Simulation summary

Task: estimate the r2SCAN meta-GGA result for FePd3Pt5 [Imm2] (spins ferromagnetic).
Answer: density of states within about 0.4 eV of the Fermi level 0.853 states/eV per atom, spin polarisation near the Fermi level -11.53 % and largest spin moment on one atom 3.597 μB

Task: estimate the GGA-PBEsol result for cubic Ba2Fe2O7 [Fd-3m, No. 227].
Answer: density of states within about 0.4 eV of the Fermi level 0.536 states/eV per atom, spin polarisation near the Fermi level 7.31 % and largest spin moment on one atom 2.285 μB

Task: estimate the r2SCAN meta-GGA result for monoclinic SnPbCd6Se6Te2 [Pm, No. 6].
Answer: density of states within about 0.4 eV of the Fermi level 0.114 states/eV per atom

Task: estimate the SG4 result for orthorhombic Fe3Al2Si4 [Cmcm, No. 63].
Answer: density of states within about 0.4 eV of the Fermi level 0.315 states/eV per atom

Q: What does GGA-PBEsol give for hexagonal Ba5Ga5Sn [P-6m2, No. 187] (+2.4% biaxial strain in the (0001) plane, other dimensions held)?
A: The density of states within about 0.4 eV of the Fermi level is 0.429 states/eV per atom, the energy relative to the unstrained cell is 7.136 meV/atom and the mean in-plane stress, positive in tension is 1.642 GPa.

Task: estimate the GGA-PBEsol result for tetragonal Ca7Bi3O2 [I4/mmm, No. 139] (on the lattice of Sr7Bi3O2).
Answer: density of states within about 0.4 eV of the Fermi level 0.518 states/eV per atom, shear modulus (Hill average) 13.45 GPa, Young's modulus (Hill average) 32.30 GPa, elastic constant C11 34.29 GPa, elastic constant C12 11.63 GPa and elastic constant C13 12.75 GPa

Q: What does HSE06+D3(BJ) give for C12H12Cl4AuN2 [P-1] (at 0.5 GPa)?
A: The density of states within about 0.4 eV of the Fermi level is 0.085 states/eV per atom.

Q: What does r2SCAN meta-GGA give for orthorhombic Hf7AlC2N2 [Pmm2, No. 25] (-1.5% biaxial strain in the (001) plane)?
A: The density of states within about 0.4 eV of the Fermi level is 0.437 states/eV per atom, the energy relative to the unstrained cell is 9.613 meV/atom and the mean in-plane stress, positive in tension is -6.853 GPa.

Q: What does BEEF-vdW give for orthorhombic TiNb2WSe8 [Pmm2, No. 25]?
A: The density of states within about 0.4 eV of the Fermi level is 0.496 states/eV per atom, the spin polarisation near the Fermi level is 15.20 % and the largest spin moment on one atom is 0.436 μB.

Q: What does r2SCAN meta-GGA give for rhombohedral Co4Ag3In3Sn2 [R3m, No. 160] (remark: not the ground state; doubtful: the cell isn't fully relaxed)?
A: The density of states within about 0.4 eV of the Fermi level is 0.653 states/eV per atom, the spin polarisation near the Fermi level is -21.03 % and the largest spin moment on one atom is 1.919 μB.

Q: What does DFT-LDA give for triclinic C28H15N5 [P-1, No. 2] (at 1 GPa)?
A: The density of states within about 0.4 eV of the Fermi level is 0.092 states/eV per atom.

Task: estimate the GFN1-xTB (tight binding) result for trigonal NbMoSe4 [P-3m1, No. 164] (-3% uniaxial strain along [11-20], other dimensions held) (remark: doubtful: it relaxed to a cell whose proportions differ from the given one's by over 8%).
Answer: density of states within about 0.4 eV of the Fermi level 0.570 states/eV per atom, energy relative to the unstrained cell 4.720 meV/atom and uniaxial stress, positive in tension -3.941 GPa

Task: estimate the HSE06 hybrid DFT result for cubic Rb6Bi2SC4O16 [Fd-3, No. 203].
Answer: density of states within about 0.4 eV of the Fermi level 0.174 states/eV per atom

Task: estimate the DFT-LDA result for monoclinic Ag8Sn3 [C2/m, No. 12].
Answer: density of states within about 0.4 eV of the Fermi level 0.307 states/eV per atom

Task: estimate the BLYP result for monoclinic Pb5Ge4Si7 [Pm, No. 6].
Answer: density of states within about 0.4 eV of the Fermi level 0.219 states/eV per atom

Q: What does vdW-DF2 give for monoclinic Ga2SnGeSb2Te8 [Pm, No. 6]?
A: The density of states within about 0.4 eV of the Fermi level is 0.309 states/eV per atom.